Calculated properties

According to r2SCAN with HSE06 band edges, the boron self-interstitial (B_{i}) in CaB2C2 (space group I4/mcm, #140) (in the growth that favours it most) (remark: further charges may be stable) has a defect formation energy with EF halfway between the VBM and CBM of 2.55 eV.